According to HSE06, AuZnGa (space group P-62m) (remark: doubtful: it includes the strain energy of another functional's geometry) has a formation energy of -0.16 eV per atom.
According to r2SCAN, PdNiGaAl (space group P4mm) has a formation energy of -0.62 eV per atom.
At the PET-OMat-S (machine-learned potential) level, AuAg2Zn (space group I-4m2) shows a formation energy of -0.11 eV per atom.
According to MACE-MPA-0 (machine-learned potential), GeSn4S5 (space group R-3m) has a formation energy of -0.35 eV per atom.
At the HSE06 level, Nb4C2PS (space group P-6m2) (remark: doubtful: it includes the strain energy of another functional's geometry) shows a formation energy of -0.95 eV per atom.
According to rMS-RPBEl, Sn2Se3Te (space group P-6m2) (remark: doubtful: it includes the strain energy of another functional's geometry) has a formation energy of -0.01 eV per atom.
According to HSE06, Cd3Hg2Te5 (space group R3m) has a formation energy of -0.47 eV per atom.
According to HSE06, Hg2SnSiBi4 (space group I-4) has a formation energy of 0.16 eV per atom.
According to PBEsol, KVBr6 (space group F-43m) has a formation energy of -1.05 eV per atom.
At the r2SCAN level, Ir2B3 (space group P63/mmc) shows a formation energy of -0.14 eV per atom.
At the MS-B86bl level, ScRu6P4 (space group P-6m2) shows a formation energy of -0.73 eV per atom.
At the PBEsol level, LaAuO2 (space group P63/mmc) shows a formation energy of -2.19 eV per atom.
According to r2SCAN, CdInAsS (space group R3m) has a formation energy of -0.59 eV per atom.
At the r2SCAN level, Ga4Se3S5 (space group P1) shows a formation energy of -0.56 eV per atom.
At the PET-OMat-S (machine-learned potential) level, CoIrGe2Si2 (space group R-3m) shows a formation energy of -0.27 eV per atom.
At the HSE06 level, Mg2RuGa (space group P63/mmc) (remark: doubtful: it includes the strain energy of another functional's geometry) shows a formation energy of -0.24 eV per atom.
According to PBEsol, BaSrI3Cl (space group R3m) has a formation energy of -2.06 eV per atom.
At the PET-OMat-S+D3(BJ) (machine-learned potential) level, CaMgAsI (space group R-3m) shows a formation energy of -1.32 eV per atom.
At the HSE06 level, Mo2CSi (space group P63/mmc) shows a formation energy of -0.11 eV per atom.
At the HSE06+D3(BJ) level, InAlGa2TeSe3 (space group Cm) shows a formation energy of -0.57 eV per atom.
At the LDA level, SnSi4GeC4 (space group Cm) (remark: doubtful: it includes the strain energy of another functional's geometry) shows a formation energy of 0.22 eV per atom.
According to PBEsol, TiSn3O8 (space group Immm) has a formation energy of -2.06 eV per atom.
At the HSE06 level, Mg3TaNb2N6 (space group C2/m) (remark: doubtful: it includes the strain energy of another functional's geometry) shows a formation energy of -1.10 eV per atom.
At the PBEsol+D3(BJ) level, Ba2Ca2ZnCdS6 (space group Amm2) (remark: doubtful: it includes the strain energy of another functional's geometry) shows a formation energy of -1.78 eV per atom.
According to PBEsol, W3Cr (space group Cmmm) has a formation energy of 0.08 eV per atom.
At the r2SCAN level, C5Sn3 (space group R3m) shows a formation energy of 1.31 eV per atom.
According to rVV10, GeSn3O8 (space group Pmmm) (remark: doubtful: it includes the strain energy of another functional's geometry) has a formation energy of -1.75 eV per atom.
At the PBEsol level, Sc3AuGa2AlGe2 (space group Amm2) shows a formation energy of -0.70 eV per atom.
According to r2SCAN, MgBe3Se4 (space group P-43m) has a formation energy of -1.00 eV per atom.
According to LDA, W2Si3C5 (space group P3m1) (remark: doubtful: it includes the strain energy of another functional's geometry) has a formation energy of 0.21 eV per atom.
At the PBEsol level, KLi6AsO6 (space group R-3m) shows a formation energy of -1.85 eV per atom.
At the r2SCAN+D3(BJ)-ATM level, YSc2AlN4 (space group R-3m) shows a formation energy of -1.87 eV per atom.